Computed values

compound  symmetry  method  result
Au6Rb4Cs2Sb3As  Pm, #6  DFT (PBEsol)  average distance from Sb to its 3 nearest neighbors 2.655 angstrom; average distance from As to its 3 nearest neighbors 2.516 angstrom
Zn12SbAs7O24  P1, #1  DFT (PBEsol)  average distance from Sb to its 3 nearest neighbors 1.965 angstrom
BiCs4SbO5  Cm, #8  HSE06 hybrid DFT  average distance from Sb to its 3 nearest neighbors 1.942 angstrom; average distance from Bi to its 3 nearest neighbors 2.054 angstrom
Pt2Sr2SbAs3  Amm2, #38  r2SCAN meta-GGA  average distance from Sb to its 3 nearest neighbors 2.721 angstrom
BiSb7S12  Pm, #6  HSE06+D3  average distance from Sb to its 3 nearest neighbors 2.560 angstrom; average distance from Bi to its 3 nearest neighbors 2.617 angstrom